According to r2SCAN+rVV10 shifted to the HSE06 gap, Pb2HfS4 (lead hafnium sulfide) (Pbam) has a calculated excess of the optical onset over the energy gap of 0.19 eV, a threshold energy for direct absorption of 10 per micrometer of 2.83 eV, a direct-transition absorption coefficient α(589 nm) of 2.4 per μm and an ideal PCE at 0.5 μm absorber thickness (direct transitions only) of 20.8 %.

At the r2SCAN level, WNi3Zn2 (P4/mmm) shows a volume of 12.1 A^3/atom.